DFT results

Task: estimate the r²SCAN result for a Ga atom (bonded to 4 O; 3.65 Å from the defect) at an O vacancy (charge 0; the missing O was bonded to 2 Ga and 2 Zn; nearest metals Zn at 2.1 Å, Ga at 2.2 Å, Ga at 2.2 Å, Zn at 2.3 Å and Ga at 3.5 Å) in amorphous Ga-Zn mixed oxide with a molar Ga-to-Zn ratio of 2:1 (remark: such values missed their lab check; a learned potential made the glass).
Answer: ⁷¹Ga quadrupole coupling C_Q (eQV_zz/h) -12.4 MHz and asymmetry ηQ of the quadrupole coupling tensor 0.43